Calculated properties

At the r²SCAN level, Ru6Hf5Sb (space group Immm) shows a field gradient Vzz (Sb) of 2.19 ×10²¹ V/m², a field gradient's asymmetry (Sb) of 0.16, a quadrupole coupling size (Sb) of 28.8 MHz and a highest NQR line (Sb) of 8.59 MHz.
At the r²SCAN level, IrVTa2 (space group P42/mmc) shows a field gradient Vzz (Ta) of 17.5 ×10²¹ V/m², a field gradient's asymmetry (Ta) of 0.72, a quadrupole coupling size (Ta) of 1341 MHz, a highest NQR line (Ta) of 272 MHz, a field gradient Vzz (V) of -1.26 ×10²¹ V/m² and a field gradient's asymmetry (V) of 0.00.
According to r²SCAN, HfKRb2OF5 (space group I4mm) has a field gradient Vzz (Rb) of 2.79 ×10²¹ V/m², a field gradient's asymmetry (Rb) of 0.94, a quadrupole coupling size (Rb) of 9.00 MHz, a highest NQR line (Rb) of 5.12 MHz, a field gradient Vzz (K) of -1.13 ×10²¹ V/m² and a field gradient's asymmetry (K) of 0.00.
According to r²SCAN+U, Sr2NiCmO6 (space group Fm-3m) has a field gradient Vzz (Sr) of 0.00 ×10²¹ V/m², a field gradient Vzz (Ni) of 0.00 ×10²¹ V/m², a field gradient Vzz (Cm) of 0.00 ×10²¹ V/m², a field gradient Vzz (O) of 9.66 ×10²¹ V/m², a field gradient's asymmetry (O) of 0.00 and a quadrupole coupling size (O) of 5.98 MHz.
According to r²SCAN, ordered Hf1.5Zr0.5Si (space group Fmm2) has a field gradient Vzz (Zr) of 2.96 ×10²¹ V/m², a field gradient's asymmetry (Zr) of 0.57, a quadrupole coupling size (Zr) of 12.6 MHz, a highest NQR line (Zr) of 3.58 MHz, a field gradient Vzz (Si) of 4.42 ×10²¹ V/m² and a field gradient's asymmetry (Si) of 0.02.
According to r²SCAN, In5S5Cl (space group P21/m) has a field gradient Vzz (Cl) of -6.42 ×10²¹ V/m², a field gradient's asymmetry (Cl) of 0.49, a quadrupole coupling size (Cl) of 12.7 MHz and a highest NQR line (Cl) of 6.59 MHz.
At the r²SCAN+rVV10 level, C16H11AgF2N3O2P (space group P-1) shows a field gradient Vzz (Ag) of -20.0 ×10²¹ V/m², a field gradient's asymmetry (Ag) of 0.30, a field gradient Vzz (P) of -10.3 ×10²¹ V/m² and a field gradient's asymmetry (P) of 0.46.
According to r²SCAN, AgIr3Ba4 (space group Pm) has a field gradient Vzz (Ag) of 10.7 ×10²¹ V/m² and a field gradient's asymmetry (Ag) of 0.80.